With r2SCAN0+SOC, we obtain for Be4Te3O [No. 215] a calculated direct gap Eg,dir of 1.375 eV.
Calculations on macedonite (PbTiO3) (shear strain of +1.5% between the [110] and [001] directions) with DFT (r2SCAN) yield a calculated direct gap Eg,dir of 3.155 eV.